amorphous In-Ga-Zn oxide (In:Ga:Zn = 1:2:1), H atom (of a hydroxyl; nearest O at 1.001 and 1.65 Å; its O has Ga at 1.87 Å (which has 4 O), In at 2.13 Å (5 O)) at interstitial H (charge +1; as a hydroxyl; nearest metals In at 2.5 Å, Ga at 2.5 Å, In at 2.6 Å, Ga at 3.0 Å and Ga at 3.0 Å); HSE06 on r2SCAN geometries (remark: such values missed their lab check, which had only other elements; a learned potential made the glass; includes a lasting rearrangement of the glass); C_Q(²H): 0.192 MHz; EFG tensor asymmetry: 0.16
H_i in a-InGaZnO4 (quench rate 3 K/ps), charge +1 (hydroxyl), O–Ga bond lengths 1.85 and 2.14 Å, H to next O 1.79 Å; DFT-r2SCAN (remark: a learned potential made the glass; this method's wavenumbers just missed their lab check); ω(O-H), harmonic stretch: 3205 1/cm; O–H distance: 0.992 Å; q_Bader(H): 0.62 e
H loss from PH2* to give PH* and H* on the Si-terminated (10-11) facet of hexagonal-phase MoSi2; harmonic transition-state theory on r2SCAN+rVV10//rev-vdW-DF2 (remark: the same calculation in rev-vdW-DF2 missed its lab check on barriers; the surface itself rearranges; the saddle is mainly another motion than the bond's breaking); lg(k_fwd/s⁻¹) at 200 °C: 4.9; lg(k_fwd/s⁻¹) at 300 °C: 6.3; lg(k_fwd/s⁻¹) at 400 °C: 7.4
m-ZrO2 (001) slab in vacuum (P21/c, 2 cation layers), without adsorbed species; one-shot HSE06 on r2SCAN+rVV10 orbitals and geometries (remark: not checked against measurements; it may have no barrier to the lower form; only metastable); specific surface energy (mean of both faces): 1.70 J/m2; E_rel (reference: bulk monoclinic P21/c): 1422.1 meV per cation
single Ni-for-Ta substitution 1.2 Å under the terminating Si plane of TaSi2(10-12); BEEF-vdW on rescaled rev-vdW-DF2 geometries (remark: the same calculation in rev-vdW-DF2 missed its lab check on pure metals); energy of substituting an atom from ferromagnetic solid nickel for tantalum, with the removed atom going to solid tantalum: 0.85 eV; solute segregation energy (zero at the corresponding site 4.2 Å deep, negative where this site is more stable): -1.51 eV
Si0.5Ge0.5(100)-(2×1), one H per dimer atom, with 3.3 H per nm² then replaced by I, removal of one surface atom as GeI(g), lateral cell area of 1.23 nm²; HSE06//r2SCAN+rVV10 (remark: not checked against measurements; an upper bound; one random arrangement of the alloy); energy of removal at the most favourable site found, using surface ligands where any are needed: 5.05 eV
elementary step Al(CH2CHCH2)(CH3)* → Al(CH2CHCH2)* + CH3* on the (110) surface of RhAl; non-spin-polarized r2SCAN+rVV10//rev-vdW-DF2 in VASP (remark: the same calculation in rev-vdW-DF2 missed its lab check; these minima needn't be the lowest); forward activation energy from the local minimum immediately preceding the transition state: 0.998 eV; Ea,rev from the local minimum directly following the TS: 0.577 eV
N diffusion from a deeper to a shallower site at Al/Sc-terminated Al3Sc(111), from the preferred subsurface site in the top 2.15 Å to the preferred adsorption site, at 1.1 N atoms per nm²; rev-vdW-DF2 + harmonic transition-state theory (remark: not checked against measurements); common logarithm of the first-order rate constant (s⁻¹) at 200 °C: 7.9; common logarithm of the first-order rate constant (s⁻¹) at 300 °C: 8.8; common logarithm of the first-order rate constant (s⁻¹) at 400 °C: 9.4
NH2/NH-terminated β-Si3N4(0001) (6.0 and 6.0 nm⁻², respectively), reaction N-SiH2I* + NH2 → N-SiHI* + NH3 (hydrogen abstraction by a radical; following N-H* + SiH2I2 → N-SiH2I* + HI; the grafted Si is bonded to one NH of the surface), periodic cell with a 1.50 nm² cross section; HSE06-D3(BJ)//r2SCAN+rVV10 (remark: not checked against measurements); final-state energy with the by-product desorbed, referenced to the isolated reactants: -1.01 eV; reaction energy from isolated reactants to adsorbed products (before desorption): -1.33 eV; gaseous product desorption energy: 0.32 eV
Al(CH3)ClF adsorbed on the Al-terminated RuAl(100) surface; r2SCAN+rVV10//rev-vdW-DF2 (remark: the same calculation in rev-vdW-DF2 missed its lab check); adsorption energy E_ads (negative = bound): -2.54 eV; E_form (ref. Al(s), CH4(g), HCl(g), HF(g), H2(g)): -4.33 eV
bcc elemental iron (Im-3m), Si at a substitutional site (Si_Fe); DFT-PBEsol; m_loc (solute): 0.0 Bohr magnetons; defect-induced magnetic moment change ΔM: -2.9 Bohr magnetons
the 180° domain wall on (10-10) in wurtzite Al0.574Mg0.213Ti0.213N, the zigzag inversion boundary IDB*, one random arrangement of 216 sites; PBEsol on r2SCAN+rVV10 geometries (remark: not checked against measurements); wall energy: 178 mJ/m²; mean domain-wall motion barrier (rigid planar wall, one step): 270 mJ/m²
clean Ru(0001), reaction Ru(EtCp)2 → C14H17Ru* + H* (dissociative adsorption), 1.01 nm² slab cell; r2SCAN+rVV10 (remark: crowded by its periodic images); net Bader charge of the reacting C atom at the saddle point: -0.16 e; net Bader charge of the reacting H atom at the saddle point: -0.04 e
Al2O3 on GaN(0001), N atom (bonded to 4 Ga at 1.94 to 1.97 Å; 1.5 Å into the GaN from the interface at the Ga face (0001) of GaN) in a stack; r2SCAN ΔSCF on HSE06 geometries (remark: atoms' shifts narrowly missed their lab check; one small model of the interface; the glass has partly ordered); N 1s chemical shift from the average binding energy in the bulk-like region of the GaN: 0.02 eV
an adlayer of CN on Co/Si-terminated CoSi(100), 1.17 nm² cell; optB88-vdW//rev-vdW-DF2 (remark: not checked against measurements; the surface itself rearranges); integral formation energy per adsorbate at 8.5 nm⁻² coverage, vs. CH4(g), NH3(g) and H2(g): 2.52 eV
layered hexagonal (held flat) GaN with Gd on 33.3% of the cation sites, stress-free, one quasi-random Ga32Gd16N48 cell; r2SCAN+rVV10; effective coordination number around Ga: 3.6; average bond distance of Ga to its bonded neighbors: 1.976 Å; effective coordination number around Gd: 4.5; average bond distance of Gd to its bonded neighbors: 2.292 Å; effective coordination number around N: 3.3; average bond distance of N to its bonded neighbors: 2.031 Å
c-CH2CH2CH2CHCH on CoSi2(110) with mixed Co/Si termination; rev-vdW-DF2; adsorption-induced change in zero-point energy: 0.04 eV; total net Bader charge summed over the adsorbate atoms: -1.16 e; work function shift on adsorption at 1 adsorbate per 1.21 nm²: -0.46 eV; largest harmonic frequency of the adsorbed species: 2991 1/cm
amorphous InZnO_x (In/Zn = 1/3), In atom (bonded to 6 O; 2.72 Å from the defect) at interstitial H (charge -1; as a hydroxyl; nearest metals Zn at 2.3 Å, Zn at 2.5 Å, Zn at 2.6 Å, In at 2.7 Å and Zn at 3.0 Å); DFT-r2SCAN (remark: such values missed their lab check, which had only other elements; a learned potential made the glass; it may ionize in a larger cell; metals trap two of the electrons, and in HSE06 such forms are almost never as stable as charge +1); ¹¹⁵In nuclear quadrupole coupling constant (C_Q): 134 MHz; EFG tensor asymmetry: 0.35
gas-phase dissociative electron attachment e⁻ + Mg(vinyl)2 → Mg(vinyl)⁻ + C2H3; B2GP-PLYP-D3(BJ)//ωB97X-D3(BJ) (remark: not checked against measurements); thermochemical threshold at 0 K: 2.14 eV
gas-phase reaction Zr(NMe2)3 → Zr(NMe2)2 + NMe2; a collision-limit estimate on PBE0-D3(BJ) (remark: not checked against measurements; a ground state's spin is unsure); upper limit of log10 k∞ (k∞ in s⁻¹) at 200 °C: -21.8; upper limit of log10 k∞ (k∞ in s⁻¹) at 300 °C: -14.6; upper limit of log10 k∞ (k∞ in s⁻¹) at 400 °C: -9.7
Si–Ge oxidation by HO2⁻(aq) in SiGe modeled as the Si(GeH3)F2-GeH3 cluster, stepwise oxidative pathway, 1 M etchant, 3 added explicit waters; ωB97M-V/SMD//B3LYP-D4 (remark: this method missed its lab check); reactant complex (RC) electronic energy relative to infinitely separated reactants: -34.4 kJ/mol; ΔEel(separated reactants → intermediate adduct): -109.8 kJ/mol; electronic energy of the second transition state relative to the separated reactants (Ge-O forms, Si-Ge breaks, O-O breaks and H transfer): -77.3 kJ/mol; ΔEel(separated reactants → product complex): -586.6 kJ/mol
atomic H adsorbed on Rh(111) precovered with 4.0 C per nm², 1.01 nm² cell; optB88-vdW//rev-vdW-DF2 (remark: the same calculation in rev-vdW-DF2 missed its lab check on clean surfaces); reaction energy of formation from gaseous H2: -0.35 eV; weakening of adsorption relative to the clean surface (positive if weaker): 0.11 eV
amorphous SiO2 with 4.1 OH per nm², etch step (*O)3SiF + HBr(g) → (*O)2SiBrF + *OH (HBr breaking the Si-O back bond), at the Si that starts bonded to F at 1.56, O at 1.61, O at 1.62 and O at 1.63 Å, whose 1.63 Å bond breaks, 1.45 nm² cell; HSE06-D3(BJ)//r2SCAN+rVV10 with a CCSD(T) cluster correction (remark: not checked against measurements; one patch of a glass that a learned potential made; one site of one small amorphous model; the surface is metastable, as it has a lower form); ΔE_ads prior to reaction (< 0 when bound): -0.56 eV; reaction energy ΔEr (product relative to isolated reactants): -0.77 eV
SnF4(C2H4)(g) dissociating to SnF4(g) and C2H4(g); ωB97M-V//ωB97X-D3(BJ) (remark: not checked against measurements); dissociation energy at 0 K: 0.36 eV